First-principles data

Within r2SCAN+rVV10, the interface between CuPd(110) and CoSi(001) (FeSi structure) is found to have an interlayer distance at the interface of 1.82 Å. a film of cubic Ge(100) on chalcopyrite MgGeP2(001) was studied in r2SCAN+rVV10 (remark: this method missed its lab check), where its Ev(Ge) - Ev(MgGeP2) equals 1.02 eV and its Ec(Ge) - Ec(MgGeP2) equals -0.30 eV. cubic MgAl2O4(100) grown on fcc Cu(100) was studied in r2SCAN+rVV10 (remark: an idealized interface; this method failed its lab check), where its relaxed-ion A/C of the interface equals 0.1 m²/F and its relaxed-ion interfacial contribution to the equivalent oxide thickness equals 0.0 Å. Within r2SCAN, a film of Ir3W on Al2O3 (remark: a learned potential made the glass; this method failed a lab check: effective work function on HfO₂) is found to have an effective workfunction Φ_eff of 4.689 eV. cubic YMg(110) grown on monoclinic Cu2GeSe3(010) was studied in r2SCAN+rVV10 (remark: this method failed a lab check: work of separation), where its work per unit area to separate the interface into two free surfaces equals 2.47 J/m². Ge covered by BeO was studied in r2SCAN (remark: a learned potential made the glass; this method failed its lab check), where its ρ (insulator) equals 2.383 g/cc and its relative permittivity of the insulating film at optical frequencies equals 2.650. V3Sb on ZnO(0001) was studied in r2SCAN with HSE06 band edges (remark: this method failed its lab check), where its electron injection barrier equals -0.85 eV and its hole injection barrier equals 3.35 eV. GaAs0.0625Sb0.9375/InAs on GaSb(001) was studied in HSE06 with spin–orbit coupling, where its Ec(InAs) - Ec(GaAs0.0625Sb0.9375) equals -0.788 eV, its Ev(GaAs0.0625Sb0.9375) - Ev(InAs) equals 0.550 eV, its calculated band gap of GaAs0.0625Sb0.9375 equals 0.500 eV and its calculated band gap of InAs equals 0.263 eV.